A surface In atom (bonded to 5 O, and to Br of the adsorbate; 0.9 Å below the adsorbate-free surface's top heavy atom; one of 2 alike) beside reacted HBr (split into Br (on In) and H (on O)) on clean bixbyite In2O3(111) surface (surface concentration Γ = 0.56 nm⁻²) was studied in HSE06 ΔSCF on r2SCAN+rVV10 geometries (remark: its lab check passed, but had no case like this; its calibration, in a metal, may not carry over; other products may be lower), where its binding energy Eb of the indium 3d5/2 level with respect to the vacuum level of the surface without adsorbates (calibrated to one measured line) equals 449.61 eV. Within PBEsol ΔSCF on r2SCAN+rVV10 geometries, a surface In atom (bonded to 3 P, and to O of the adsorbate; 0.5 Å below the adsorbate-free surface's top heavy atom) beside intact adsorbed RuO4 on clean InP(110) (surface concentration Γ = 0.68 nm⁻²) (remark: its lab check passed, but had no case like this; partly dissociated, with a bond stretched by over 18%; its calibration, in a metal, may not carry over; at best metastable, as a reacted form is lower) is found to have a binding energy Eb of the indium 3d5/2 level with respect to the vacuum level of the surface without adsorbates (calibrated to one measured line) of 449.28 eV.